Within DD-RSH-CAM, the point defect $\mathrm{Cu_{i}}$ in monoclinic HfO$_{2}$ (P2$_{1}$/c, no. 14) (remark: a lower state may be missing; less sure for a partly filled d or f shell; this method missed its lab check) is found to have a (2+/3+) level relative to the valence band maximum of 0.50 eV, a (2+/3+) level's depth below the conduction band minimum of 6.28 eV, a (+/2+) level relative to the valence band maximum of 3.84 eV, a (+/2+) level's depth below the conduction band minimum of 2.94 eV, a (-/+) level relative to the valence band maximum of 5.69 eV and a (-/+) level's depth below the conduction band minimum of 1.09 eV.
Hf on W's site beside an adatom of H in free-standing monolayer 2H-WSe2 was studied in rev-vdW-DF2 (remark: the same atoms are lower as another defect; not checked against measurements), where its E$_{bind}$ (neutral pair from neutral constituents, positive = bound) equals 1.49 eV.
δ-Ni$_{3}$Sb (DFT-r2SCAN optimised structure, a$_{0}$ < c$_{0}$ < b$_{0}$) was studied in PBEsol + Boltzmann transport with a constant mean free path (remark: not checked against measurements), where its transverse orbital magnetoresistance Δρ/ρ at Bλ = 100 T nm (averaged over three axes) equals 1.3 %, its transverse orbital magnetoresistance Δρ/ρ at Bλ = 1000 T nm (averaged over three axes) equals 33 %, its relative resistivity change from orbital motion in a longitudinal magnetic field, averaged over three axes at Bℓ = 100 T nm equals 0.81 % and its relative resistivity change from orbital motion in a longitudinal magnetic field, averaged over three axes at Bℓ = 1000 T nm equals 17 %.
the gas-phase dissociative electron attachment e⁻ + RuH4 → RuH3 + H⁻ was studied in ωB97M-V//ωB97X-D3(BJ) (remark: not checked against measurements), where its thermodynamic threshold (T = 0 K) equals 2.09 eV.
Within harmonic transition-state theory on rev-vdW-DF2, the elementary step Mo(NH$_{3}$)F$_{6}$* → MoF$_{6}$* + NH$_{3}$* on the Mo/N termination of β-Mo$_{2}$N(001) (remark: this method missed its lab check on barriers) is found to have a log10 k$_{fwd}$ (s⁻¹) at 200 °C of 4.4, a log10 k$_{fwd}$ (s⁻¹) at 300 °C of 6.2 and a log10 k$_{fwd}$ (s⁻¹) at 400 °C of 7.4.
An ordered monolayer of the phosphonic acid C4H11O3P (R-PO(OH)2 → RPO3H* + ½ H2, R = butyl) on bare Cu(111) surface (packing density 4.55 molecules/nm², 1 per supercell) was studied in r2SCAN+rVV10 on rev-vdW-DF2 geometries (remark: not checked against measurements), where its monolayer formation energy per molecule from the uncoated substrate and the vapor (negative values favorable) equals -1.90 eV and its work function of the bare surface equals 4.94 eV.
MoO$_{2}$Br$_{2}$ on Si-terminated tetragonal MoSi$_{2}$(112) was studied in detailed balance with unit sticking on optB88-vdW//rev-vdW-DF2 (remark: the same calculation in rev-vdW-DF2 missed its lab check on binding energies; some starts fell apart, so it may be short-lived), where its log10 of the desorption rate constant in s⁻¹ at 200 °C equals -14.1, its log10 of the desorption rate constant in s⁻¹ at 300 °C equals -8.5 and its log10 of the desorption rate constant in s⁻¹ at 400 °C equals -4.6.
The etch step (*N)2(*NH)HfF + H2O(g) → (*N)2HfF(OH)···*NH2 (H2O adding across the Hf-N back bond (to *NH); Hf in place of the reacting Si atom; the site also has a dative bond to *NH) on (0001) surface of β-Si$_{3}$N$_{4}$ terminated by NH$_{2}$ (6.0 nm⁻²) and NH (6.0 nm⁻²) (A$_{cell}$ = 1.50 nm²) was studied in RPBE//r2SCAN+rVV10 (remark: not checked against measurements), where its adsorption energy of the pre-reaction complex (negative if exothermic) equals -0.01 eV and its relative energy of the product (separated reactants = 0) equals -0.33 eV.
The point defect $\mathrm{Na_{Al}}$ in zinc-blende AlP was studied in DD-RSH-CAM, where its distance between Na and its nearest neighbor P in the +2 charge state equals 2.73 Å, its displacement of Na from the lattice site in charge state +2 equals 0.77 Å, its distance between Na and its nearest neighbor P in the +1 charge state equals 2.70 Å, its displacement of Na from the lattice site in charge state +1 equals 0.75 Å, its distance between Na and its nearest neighbor P in the 0 charge state equals 2.63 Å and its displacement of Na from the lattice site in charge state 0 equals 0.29 Å.
Within r2SCAN+rVV10, SiCl$_{2}$ on Si(100)-(2×1) with each dimer atom capped by a single Cl (undissociated, 0.85 molecules/nm²) (remark: not checked against measurements; at best metastable, as a reacted form is lower in r2SCAN+rVV10) is found to have an energy of adsorption, negative when adsorption is favorable of -0.28 eV.
Within r2SCAN+rVV10, the etch step (*Si)GeCl3 → *SiCl + GeCl2(g) (GeCl2 leaving; once the site has reacted with 2 HCl) on (100) surface of Si$_{0.5}$Ge$_{0.5}$ in the 2×1 reconstruction with one Cl at each end of every dimer (1.22 nm² cell, at the germanium atom that initially has bonds of 2.15, 2.16 and 2.16 Å to chlorine and 2.45 Å to silicon and loses the 2.16 and 2.45 Å bonds) (remark: includes the strain of a crowded layer; one random arrangement of the alloy; so low a frequency is only rough) is found to have a lower bound for the imaginary wavenumber at the transition state of 36 cm-1.
SiC (P63mc) (4H polytype, in compression along [10-10], other stresses relaxed) was studied in DFT (r2SCAN), where its energy increase ΔE over the unstrained state at 19% compressive strain equals 608.0 meV atom⁻¹ and its energy increase ΔE over the unstrained state at 20% compressive strain equals 660.0 meV atom⁻¹.